| Formula | Symmetry | Theory | Contrast of the mask's dense lines [%] | Mask's difference in best focus between two pitches [nm] |
|---|---|---|---|---|
| cubic perovskite barium bismuth oxide | - | Meep, on r2SCAN | 99.9 | 15.4 |
| IrO2 | P42/mnm | Meep, on r2SCAN | 99.9 | 9.9 |
| Ba2Hg3Tl3 | R3m, #160 | Meep, on r2SCAN | 96.2 | 17.8 |
| Mn5Ge3 | P6_3/mcm, #193 | Meep, on r2SCAN+rVV10 | 96.0 | 5.9 |
| Y2AuGa3 | P3m1, #156 | Meep, on r2SCAN | 92.6 | 12.6 |
| BiNiSe | F-43m | Meep, on r2SCAN | 93.9 | 11.3 |
| Y2Sc3Rh2 | C2/c, #15 | Meep, on r2SCAN | 93.8 | 12.0 |
| Ba3BiO | Pm-3m, #221 | Meep, on r2SCAN+rVV10 | 95.6 | 12.6 |
| Mg3Ga2Si2 | Immm | Meep, on r2SCAN | 93.0 | 17.5 |
| D022 NbAl3 | I4/mmm | Meep, on r2SCAN | 90.6 | 10.5 |
| TiW2 | Fmmm, #69 | Meep, on r2SCAN | 90.2 | 12.0 |
| MoCo3 | P-6m2, #187 | Meep, on r2SCAN | 92.1 | 11.8 |